Calculated properties

According to r2SCAN with semicore states, amorphous In-Ga-Zn-O (In:Ga:Zn = 5:1:6) (without defects) (remark: such values missed their lab check; a learned potential made the glass) has a mean size of the quadrupole coupling C_Q of ⁶⁷Zn, highest of 7 quenched samples of 22.6 MHz, a 1σ variation of the mean ⁶⁷Zn C_Q magnitude across 7 quenched samples of 0.6 MHz, a mean size of the quadrupole coupling C_Q of ⁷¹Ga, mean over 7 quenched samples of 17.9 MHz, a gallium-71 mean absolute C_Q (min of 7 quenched samples) of 13.7 MHz, a mean size of the quadrupole coupling C_Q of ⁷¹Ga, highest of 7 quenched samples of 20.1 MHz and a 1σ inter-sample scatter of the mean ⁷¹Ga NQCC magnitude, C_Q, over 7 quenched models of 2.4 MHz.
At the LAK on r2SCAN geometries level, the 60 Zn atoms in indium zinc oxide (amorphous, 1 In per 5 Zn) (defect-free, melt-quenched sample 3) (remark: such values missed their lab check; a learned potential made the glass) shows a mean absolute ⁶⁷Zn quadrupolar coupling constant C_Q over all sites of 20.8 MHz, a ⟨abs(C_Q)⟩ of ⁶⁷Zn over the 53 sites with 4 Zn–O bonds each of 20.1 MHz and a ⟨abs(C_Q)⟩ of ⁶⁷Zn over the 6 sites with 5 Zn–O bonds each of 21.1 MHz.
At the r2SCAN with semicore states level, the 12 Zn atoms in amorphous In-Ga-Zn-O (In:Ga:Zn = 2:3:1) (defect-free, melt-quenched sample 8) (remark: such values missed their lab check; a learned potential made the glass) shows a mean absolute ⁶⁷Zn quadrupolar coupling constant C_Q over all sites of 22.0 MHz and a ⟨abs(C_Q)⟩ of ⁶⁷Zn over the 10 sites with 4 Zn–O bonds each of 24.7 MHz.
At the r2SCAN with semicore states level, the 54 Zn atoms in indium zinc oxide (amorphous, 1 In per 3 Zn) (defect-free, melt-quenched sample 7) (remark: such values missed their lab check; a learned potential made the glass) shows a mean absolute ⁶⁷Zn quadrupolar coupling constant C_Q over all sites of 19.5 MHz, a ⟨abs(C_Q)⟩ of ⁶⁷Zn over the 45 sites with 4 Zn–O bonds each of 19.0 MHz and a ⟨abs(C_Q)⟩ of ⁶⁷Zn over the 8 sites with 5 Zn–O bonds each of 19.5 MHz.
At the LAK on r2SCAN geometries level, the 36 Zn atoms in amorphous In-Ga-Zn oxide (In:Ga:Zn = 1:1:2) (defect-free, quenched sample 8) (remark: such values missed their lab check; a learned potential made the glass) shows a mean absolute ⁶⁷Zn quadrupolar coupling constant C_Q over all sites of 22.2 MHz, a ⟨abs(C_Q)⟩ of ⁶⁷Zn over the 29 sites with 4 Zn–O bonds each of 22.0 MHz and a ⟨abs(C_Q)⟩ of ⁶⁷Zn over the 7 sites with 5 Zn–O bonds each of 23.0 MHz.
At the r2SCAN with semicore states level, the 36 Zn atoms in gallium zinc oxide (amorphous, 1 Ga per 1 Zn) (defect-free, melt-quenched sample 6) (remark: such values missed their lab check; a learned potential made the glass) shows a mean absolute ⁶⁷Zn quadrupolar coupling constant C_Q over all sites of 21.7 MHz, a ⟨abs(C_Q)⟩ of ⁶⁷Zn over the 32 sites with 4 Zn–O bonds each of 21.2 MHz and a ⟨abs(C_Q)⟩ of ⁶⁷Zn over the 3 sites with 5 Zn–O bonds each of 17.1 MHz.
According to LAK on r2SCAN geometries, the 60 Zn atoms in gallium zinc oxide (amorphous, 1 Ga per 5 Zn) (defect-free, melt-quenched sample 3) (remark: such values missed their lab check; a learned potential made the glass) has a mean absolute ⁶⁷Zn quadrupolar coupling constant C_Q over all sites of 22.1 MHz, a ⟨abs(C_Q)⟩ of ⁶⁷Zn over the 47 sites with 4 Zn–O bonds each of 22.2 MHz and a ⟨abs(C_Q)⟩ of ⁶⁷Zn over the 11 sites with 5 Zn–O bonds each of 16.6 MHz.